Relaxed structures from a DFT study of the aqueous cleavage of the Si-Si bond of SiH2-Si on an edge of a ten-atom cage cut from silicon and capped with H, as on a (100) face (a cluster model of silicon) by acid hydrolysis with H3O⁺; 3 further explicit waters

They can include metastable forms and fragments. Learned potentials proposed many of the starting structures.

The reactants' complex (25 H, 4 O and 10 Si atoms, charge +1, singlet), relaxed in B3LYP-D4 in a continuum of water:
39
pbc="F F F"
Si 3.526 -1.152 1.87
Si 3.863 0.01 -0.142
Si 2.417 1.858 -0.223
Si 0.183 1.145 -0.098
Si -0.123 0.004 1.93
Si 1.294 -1.866 2.008
Si 0.799 -3.274 0.196
Si 1.162 -2.138 -1.827
Si 3.395 -1.424 -1.941
Si -0.254 -0.268 -1.919
O -2.808 2.605 2.057
O -3.738 -1.138 0.213
O -3.053 2.283 -2.172
O -3.967 1.427 0.08
H 3.84 -0.265 3.025
H 4.441 -2.326 1.933
H 5.278 0.476 -0.225
H 2.634 2.611 -1.491
H 2.714 2.78 0.909
H -0.716 2.335 -0.151
H 0.183 0.919 3.065
H -1.535 -0.441 2.075
H 1.08 -2.603 3.288
H 1.654 -4.493 0.252
H -0.623 -3.711 0.276
H 0.866 -3.048 -2.973
H 4.307 -2.601 -1.896
H 3.63 -0.714 -3.229
H -0.031 0.476 -3.19
H -1.672 -0.72 -1.902
H -2.257 2.828 -2.06
H -2.038 3.124 1.771
H -3.4 3.246 2.484
H -3.214 -1.401 0.988
H -3.237 -1.476 -0.548
H -3.587 1.771 -0.804
H -3.692 2.859 -2.622
H -3.488 1.889 0.855
H -3.833 0.414 0.139

The products' complex (25 H, 4 O and 10 Si atoms, charge +1, singlet), relaxed in B3LYP-D4 in a continuum of water:
39
pbc="F F F"
Si -0.752 2.66 -2.769
Si -2.33 0.929 -2.915
Si -1.327 -1.188 -3.172
Si 0.746 -1.577 -2.112
Si 2.035 0.367 -1.84
Si 0.763 2.169 -1.044
Si -0.379 1.791 0.976
Si -2.194 0.313 0.789
Si -3.608 0.994 -0.949
Si 0.662 -2.73 -0.059
O 3.026 -0.286 2.012
O 0.892 -1.726 1.258
O 1.685 -0.044 4.398
O -0.211 -1.38 3.508
H -1.463 3.943 -2.508
H -0.004 2.803 -4.05
H -3.212 1.146 -4.099
H -2.293 -2.237 -2.742
H -1.086 -1.385 -4.63
H 1.497 -2.486 -3.03
H 3.184 0.075 -0.939
H 2.591 0.767 -3.163
H 1.676 3.332 -0.839
H -0.939 3.107 1.398
H 0.569 1.353 2.033
H -2.908 0.224 2.092
H -4.78 0.082 -1.055
H -4.111 2.375 -0.712
H -0.638 -3.394 0.187
H 1.735 -3.762 -0.071
H 3.89 -0.729 2.017
H 3.159 0.526 1.496
H 1.441 0.88 4.569
H -0.306 -2.213 4.003
H 1.739 -1.226 1.405
H -1.728 -1.051 0.43
H 2.262 -0.025 3.593
H 0.561 -0.796 3.964
H 0.156 -1.604 2.569
